## amorphous form of InGaZnO₄, In atom (neighbours O at 2.04, 2.14, 2.17 and 2.51 Å; H at 1.72 Å; nearest metal Zn at 3.09 Å; 1.72 Å from the defect) at an O vacancy holding one H (charge -1; as H on metal; the missing O was bonded to 2 In and 1 Zn; nearest metals In at 1.9 Å, Zn at 2.2 Å, In at 2.2 Å, Ga at 3.3 Å and Ga at 3.6 Å)
r2SCAN ΔSCF results
remark: not checked against measurements; a learned potential made the glass; it may ionize in a larger cell; metals trap two of the electrons, and in HSE06 such forms are almost never as stable as charge +1; includes a lasting rearrangement of the glass; without the cell's charged background, about 0.2 eV higher per unit of positive charge
In 3d XPS binding energy shift vs. the mean over In atoms in the defect-free film: -0.35 eV

## hydroxylated monoclinic HfO2(-111), with 2.3 terminal OH and 2.3 bridging OH per nm², C atom (bonded to 2 H, C and I) of intact adsorbed EtI, coverage 0.76 per nm²
r2SCAN on r2SCAN+rVV10 geometries results
Bader charge on C in the ground state: -0.14 e
Bader charge on C in the core-hole state, including the charge of the hole: -1.09 e
screening electrons gained by the adsorbate with the core hole (Bader count, which overstates charge transfer): 0.16

## near-surface H out-diffusion in C54-TiSi₂(111) (Si-terminated), axes a < b < c, the most weakly bound atom of an adsorbed layer of 10.3 H atoms/nm² (7 per cell), with the others left on the surface, from its most stable site up to 2.15 Å deep to that on the surface
r2SCAN+rVV10 on rescaled rev-vdW-DF2 geometries results
remark: not checked against measurements; the clean surface is partly reconstructed; the shallow and deep sites lie at nearly one depth; the layer reconstructs the surface, and other reconstructions may be lower
overall activation energy (no ZPE): 0.47 eV

## second transition state in the aqueous oxidation of the Ge-Si bond of GeH2(SiH3)-SiH3 (a cluster model of SiGe) by H2O2, 3 further explicit waters, etchant at 1 mol/L, multistep oxidation; at this point: Ge-O forms, Ge-Si breaks, O-O breaks and 2 H transfers
B3LYP-D4/C-PCM results
length of the Ge–Si bond to the leaving group: 2.578 Å
abs(ν_imag): 318 1/cm
germanium–oxygen separation along the forming bond: 2.695 Å
attack angle relative to the bond to the leaving group: 39 deg

## Al_Hf at the head-to-tail 90° (011) DW in o-Hf₀.₅Zr₀.₅O₂ (Pca21), a twin that exchanges b and c, by the operation (a,c,b), cations ordered in planes that alternate along a, charge -1, defect at (0, 0, 0) of the non-polar parent's cell, one defect per 75 Å² of wall
PBEsol on r2SCAN+rVV10 geometries results
remark: not checked against measurements; the periodic cell distorts the wall's potential step; the wall slides freely from some places; uncorrected for its images' field, which can attract the wall
binding energy of the defect to the domain wall, positive for attraction: 0.251 eV

## O-site Cl dopant in amorphous InGaZnO (In/Ga/Zn = 5/1/3), at an O site originally bonded to Ga at 1.88 Å, In at 2.16 Å, In at 2.18 Å, In at 2.23 Å, Fermi level at the conduction band minimum, against ½Cl2 and ½O2
HSE results
remark: a learned potential made the glass; not checked against measurements; one site in one model
formation energy in charge state +1: 2.67 eV
formation energy in charge state -1: 4.53 eV

## Ga(C₂H₅)₃ + N₂H₄ → Ga(NH₂NH)(C₂H₅)₂ + C₂H₆ (gas-phase protonolysis)
ωB97M-V//ωB97X-D3(BJ) results
remark: this method missed its lab check on activation energies
singlet TS enthalpy relative to isolated reactants (T = 298 K): 60.2 kJ mol⁻¹

## isolated neutral Cr–Se atom pair, lowest electronic state found
scalar-relativistic r2SCAN results
energy difference ΔE between the second-lowest and lowest electronic configurations found at a separation of 1.8 Å: 0.87 eV

## amorphous SiO2 with 4.1 OH per nm², etch step (*O)3SiF + HCOOH(g) → (*O)2SiF(OCHO) + *OH (HCOOH breaking the Si-O back bond), at the Si that starts bonded to F at 1.59, O at 1.60, O at 1.61 and O at 1.63 Å, whose 1.63 Å bond breaks, 1.45 nm² cell
HSE06-D3(BJ)//r2SCAN+rVV10 results
remark: one patch of a glass that a learned potential made; one site of one small amorphous model; the reference surface relaxed to a lower form; the surface is metastable, as it has a lower form
calculated electronic gap of the starting thin slab model, counting surface states: 7.55 eV
E_HOMO (slab, before reaction, vs. vacuum): -9.38 eV
position of the slab's lowest empty level prior to reaction, with the vacuum level set to zero: -1.84 eV
calculated band gap of the thin slab at the transition state, including surface states: 7.45 eV
calculated bandgap of the thin slab with surface states in the adsorbed-product configuration: 7.10 eV

## gas-phase dissociative electron attachment e⁻ + SiCl(NMe2)3 → Si(NMe2)3 + Cl⁻
PBE0-D3(BJ)//ωB97X-D3(BJ) results
remark: not checked against measurements
thermochemical threshold Eth(0 K): 1.47 eV

## F on O's site in amorphous Ga-Zn oxide (Ga:Zn = 1:5)
HSE results
remark: a learned potential made the glass; not checked against measurements
RMS deviation of the O vacancy filling reaction energy from its site average (source ½F₂, q = 0 unfilled and +1 filled, electron chemical potential at the CBM): 0.21 eV
RMS deviation of the O vacancy filling reaction energy from its site average (source ½F₂, q = +2 unfilled and +1 filled, electron chemical potential at the CBM): 0.51 eV

## SiH₃ on (2×1) Si₀.₅Ge₀.₅(100) with the dimer dangling bonds saturated by hydrogen, one H per dimer atom, coverage 0.82 per nm², intact
rev-vdW-DF2//r2SCAN+rVV10 results
remark: not checked against measurements; one random arrangement of the alloy; at best metastable, as a reacted form is lower in r2SCAN+rVV10; a bond of the surface opens
binding energy to the surface (negative if bound): -0.95 eV

## (Ca, Nb)-codoped w-GaN with Ca on 4.17% and Nb on 2.08% of cation sites, stress-free, one quasi-random Ga45Ca2NbN48 cell, uniform polarization reversal through the layered hexagonal structure
r2SCAN+rVV10 results
remark: this method missed its lab check; real films switch at far lower fields
forward intrinsic coercive field (maximum-slope estimate from the switching path): 37.1 MV/cm
intrinsic coercive field from the maximum slope of the switching path, backward: 37.3 MV/cm

## 4H-carborundum, point defect Moᵢ, 4H polytype, charge 0, atom: Si with 4 C at 1.78 to 2.02 Å and 1 Mo at 2.20 Å, 2.2 Å from the defect
r2SCAN ΔSCF results
remark: such values missed their lab check; the frozen core may make Si's shifts 10 to 20% too large
Si 2p core-level shift relative to the same site in the perfect crystal: 0.04 eV
Si 2p core-level shift with respect to the site-averaged pristine bulk value: 0.06 eV
initial-state contribution to the Si 2p core-level shift relative to the same site in the perfect crystal: 0.27 eV
final-state relaxation contribution to the Si 2p BE shift from the perfect-lattice value at the same site: -0.23 eV

## H2O adsorbed on Ru(0001)
detailed balance with unit sticking on rev-vdW-DF2 results
remark: this method missed its lab check on binding energies
lg(k_des/s⁻¹) at T = 200 °C: 9.0
lg(k_des/s⁻¹) at T = 300 °C: 9.9
lg(k_des/s⁻¹) at T = 400 °C: 10.6

## CHC on the (111) surface of rhodium precovered with 6.0 CO species per nm², 1.01 nm² cell
optB88-vdW//rev-vdW-DF2 results
remark: the same calculation in rev-vdW-DF2 missed its lab check on clean surfaces
formation energy ΔEf with respect to gaseous CH₄ and H₂: 2.73 eV
weakening of adsorption relative to the clean surface (positive if weaker): 0.16 eV

## GaN (space group P6_3mc) doped with 6.1×10²⁰ cm⁻³ of Sn replacing 1.39% of the Ga atoms, periodic array of neutral dopants, at the undoped r2SCAN lattice, no spin-orbit coupling
r²SCAN results
remark: not checked against measurements
electron Fermi energy (EF − Ec) with the donors replaced by host atoms and their electrons compensated by jellium: 0.970 eV

## nickel monoaluminide in Pm3̄m, Ga substituting for Al at the (110) antiphase boundary, with a shift of 1/2[1-11], after sliding sideways from the ideal structure
PBEsol on r2SCAN geometries results
remark: not checked against measurements
ΔE_seg (site adjacent to the fault plane, nearest position, negative = segregation favored): -0.123 eV

## bare copper(111), reaction MoOCl4 → MoOCl3* + Cl*, 0.88 nm² cell
rev-vdW-DF2//r2SCAN+rVV10 results
remark: not checked against measurements
E(adsorbed products) − E(separated reactants): -2.22 eV

## third transition state in the aqueous cleavage of the Si-N bond of Si(OH)3-NHSi(OH)3 (a cluster model of silicon nitride) by water, 3 further explicit waters, in pure water, associative path; at this point: Si-N breaks
B3LYP-D4/C-PCM results
length of the Si–N bond to the leaving group: 2.402 Å
abs(ν_imag): 167 1/cm

## FeSi-type ruthenium monosilicide, point defect O_Si, in the growth that favours it most, with chemical potentials relative to the elements of -3.87 eV for O and -1.32 eV for Si
r2SCAN with HSE06 band edges results
remark: an unsure finite-size correction; not checked against measurements
formation energy E_f of the defect with charge 0 for a Fermi level at the top of the valence band: 4.03 eV
defect formation energy with EF halfway between the VBM and CBM: 4.03 eV

## bare W(110), reaction Mo(CO)6 → Mo(CO)5* + CO* at a full inhibitor layer of trimethoxy(propyl)silane (bound by Si(nPr)(OMe)3 → SiC5H13O2* + CH2O* + ½ H2; 2.0 per nm²), 1.48 nm² cell
rev-vdW-DF2//r2SCAN+rVV10 results
remark: not checked against measurements; other bonds change too; the inhibitors move aside, over an unknown barrier
E(adsorbed products) − E(separated reactants): -1.22 eV

## the aqueous cleavage of the Si-O bond of Si(OSiH3)2(SiH3)-OSiH3 (a cluster model of silicon's native oxide) by F⁻, 3 further explicit waters, etchant at 1 mol/L, associative path
r2SCAN-D4/SMD//B3LYP-D4 results
remark: this method missed its lab check
activation free energy at 25 °C (largest rise from the reactants or any earlier minimum): 63.8 kJ mol⁻¹
log10 of the Eyring rate constant per bond (s⁻¹) at 25 °C and 1 M etchant: 1.6

## monoclinic (P21/c) Hf0.75Zr0.25O2 with Sr on 6.25% of the cation sites and compensating vacancies on 3.12% of the O sites, stress-free, one quasi-random Hf23Zr7Sr2O62 cell
GGA-PBEsol results
remark: not checked against measurements
mean high-frequency relative permittivity: 4.92